Computed values

compound, space group, method, electron effective mass m* [mₑ]
Rb2SeCl4I2, #139, r²SCAN, 0.37